Computed values

GFN1-xTB (tight binding) run on CoNi2Si6 (P-3m1), +1% biaxial (0001) strain at constant perpendicular cell length finished: strain energy Es = 2.555 meV per atom, ⟨σ∥⟩ (tension positive) = 2.522 GPa